Calculated properties

Rb₃Sr₂PtO₆ in C2/m was studied in hybrid DFT (HSE06), where its calculated least direct gap equals 1.27 eV.

CdFe₂Br₈ in C2/m was studied in r2SCAN+U+rVV10, where its calculated least direct gap equals 2.11 eV.